According to transition-state theory on optB88-vdW//r2SCAN+rVV10, HfCl4 adsorbed on a full inhibitor layer of p-toluidine (bound by toluidine → C7H8N* + ½ H2; 4.0 per nm²) on Cu(111) (clean surface) (cell footprint 1.48 nm²) (remark: not checked against measurements; with estimated vibrations) has a log10 k_des (k_des in s⁻¹) for desorption of the intact molecule at 150 °C of 12.2.
According to transition-state theory on rev-vdW-DF2//r2SCAN+rVV10, (cyclopentadienyl)tris(dimethylamido)zirconium adsorbed on a full inhibitor layer of (dimethylamino)trimethylsilane (bound by SiMe3(NMe2) + H* → SiC3H9* + C2H7N; 2.8 per nm²), less one molecule per cell, on a-SiO₂ (4.1 OH/nm²) (cell footprint 1.45 nm²) (remark: not checked against measurements; one patch of a glass that a learned potential made; the slab has a lower form; with estimated vibrations) has a log10 k_des (k_des in s⁻¹) for desorption of the intact molecule at 150 °C of 12.0.
At the transition-state theory on optB88-vdW//r2SCAN+rVV10 level, MoO2Cl2 adsorbed on chlorinated monoclinic HfO2(-111), with 2.3 terminal Cl and 6.9 bridging Cl per nm² (1.31 nm² cell) (remark: not checked against measurements; includes the strain of a crowded layer) shows a log10 k_des (k_des in s⁻¹) for desorption of the intact molecule at 150 °C of 11.6 and a log10 k_des (k_des in s⁻¹) for desorption of the intact molecule at 250 °C of 12.5.